HSE06 run on Sr2ScZrO6 [P21/c, #14], neutral Sr_Sc, 40 atoms/cell finished: DOS within ~0.4 eV of E_F = 0.577 states/eV per atom
PBEsol run on InGa3 [P4mm, #99], Mg_In, substituted fraction x = 1/8 (remark: doubtful) finished: DOS within ~0.4 eV of E_F = 0.389 states/eV per atom
LDA run on VSnS2Se2 [P-3m1, #164], In_Sn, substituted fraction x = 1/4 finished: DOS within ~0.4 eV of E_F = 0.527 states/eV per atom, spin polarisation in the vicinity of the Fermi level = 39.27 %, net spin magnetic moment per cell = 3.407 Bohr magnetons, largest on-site spin moment = 0.926 Bohr magnetons
B1WC run on AgCuAl2Se4 [Amm2, #38] finished: theoretical energy band gap = 1.76 eV